## WMo3SSe7 (P3m1), neutral selenium self-interstitial, 36-atom cell, from the pure elements
PBEsol results
remark: doubtful: it includes the strain energy of another functional's geometry
defect formation energy: 1.94 eV

## TaMoS3Se (R3m), neutral Se vacancy, 24-atom cell, from the pure elements
vdW-DF3-opt1 results
remark: doubtful: it includes the strain energy of another functional's geometry
defect formation energy: 3.15 eV